DFT results

Ti(CH3C(CH2)CH3)Br3 on the Al termination of Al3Ti(110) by rev-vdW-DF2 (remark: some starts fell apart, so it may be short-lived) -> d(Ti_ads–Al_surf), shortest 2.74 angstrom, shortest bond from adsorbate Ti to surface Ti 2.77 angstrom, d(Br_ads–Al_surf), shortest 2.50 angstrom, d(C_ads–Al_surf), shortest 2.08 angstrom, longest Ti–Br bond in the adsorbed species 2.68 angstrom, d_Ti–C of the adsorbed species 2.44 angstrom